Simulation summary

Compound, Symmetry, Theory, Shear modulus [GPa], Young's modulus [GPa], experiment
triclinic Ca₁₃Pb₂Ti₁₅Tc₂O₄₈, No. 1, DFT-r2SCAN, 90, 228, -
tetragonal Be₃Al₂P₄, No. 121, DFT-r2SCAN, 61, 150, -
monoclinic ordered AgGaTe₀.₅Se₁.₅, No. 5, r²SCAN+rVV10, 16, 43, -
monoclinic HfGe, No. 11, DFT-r2SCAN, 70, 179, -
orthorhombic SrZnTe₂, No. 62, r²SCAN+rVV10, 19, 48, -
tetragonal Ni₂CuZn, No. 123, DFT-r2SCAN, 69, 184, -
cubic Zr₇Ta₂N₉, No. 225, DFT-r2SCAN, 155, 393, -
t-BaSnF₄, -, DFT-r2SCAN, 17, 42, -
monoclinic K₃GaV₂O₈, No. 5, DFT-r2SCAN, 17, 44, -
trigonal Sc₂ZrGa, No. 164, DFT-r2SCAN, 43, 109, -
cubic Ba₂Al₃O₆, No. 217, DFT-r2SCAN, 41, 98, -
tetragonal SrRu₂Ge₂, No. 139, DFT-r2SCAN, 58, 140, -
tetragonal Zr₂Co₅AlB₂, No. 127, DFT-r2SCAN, 120, 300, -
hexagonal HfTa₂B₂C₂, No. 194, DFT-r2SCAN, 229, 549, -
CsRbSc2O4, P4/nmm, r²SCAN+rVV10, 28, 73, -
trigonal Sr₃MnGe₂O₉, No. 164, DFT-r2SCAN, 133, 324, -
BiNiSe, Pmn21, r²SCAN+rVV10, 41, 106, -
La4NiBi3S, R3m, r²SCAN+rVV10, 35, 89, -
Ca3(PO4)2, P21/c, DFT-r2SCAN, 32, 84, "Young's modulus 87.1 GPa (α, ceramic, 298 K, sintered at 1500 C, about 88% dense, ultrasonic velocity)"
orthorhombic Sr₂Ga, No. 62, DFT-r2SCAN, 11, 29, -
hexagonal Zr₉N₁₀, No. 194, DFT-r2SCAN, 122, 312, -
monoclinic Mg₂Al₄B₂O₁₁, No. 15, DFT-r2SCAN, 67, 173, -
orthorhombic Th₂Si₃S, No. 63, DFT (LDA), 58, 149, -
monoclinic ordered Rb₀.₅K₀.₅YTiSnO₆, No. 4, r²SCAN+rVV10, 52, 135, -
tetragonal Ca₅Si₃, No. 140, DFT-r2SCAN, 31, 76, -
orthorhombic Sc₂WRe₅N₁₂, No. 38, DFT-r2SCAN, 139, 343, -
tetragonal Li₃Zn₄NbSe₄S₄, No. 81, DFT-r2SCAN, 18, 47, -
trigonal ordered W₀.₅Mo₀.₅O₃, No. 143, r²SCAN+U, 44, 101, -
cubic Ba₄Al₆O₁₃, No. 217, DFT-PBEsol, 26, 72, -
Ti2RuAu2, I4/mmm, DFT-r2SCAN, 43, 120, -
rhombohedral Nb₃C₂O₂, No. 166, DFT-r2SCAN, 82, 197, -
orthorhombic Zr₃TiWMnGe₃, No. 71, DFT-r2SCAN, 76, 193, -